## Ga on As's site near the interface of HfO2 on GaAs(110), 7.3 Å into the GaAs from interface 1, the upper (110) face of GaAs against HfO2, at a site bonded to 4 Ga
HSE06 results
remark: one site in one model; this method missed its lab check
vertical transition level relative to the valence band maximum of GaAs, q = +1 → 0: 0.22 eV
energy gained by relaxing the defect in charge state 0 from the geometry of charge state +1: 0.23 eV
mass-weighted distortion ΔQ (+1/0): 3.6 amu^½ Å